spinel CuCr2Se4; r2SCAN; enthalpy of formation -0.71 eV atom⁻¹
GaN, interstitial platinum diffusion, neutral; HSE06; migration energy in the (0 0 1) plane 1.16 eV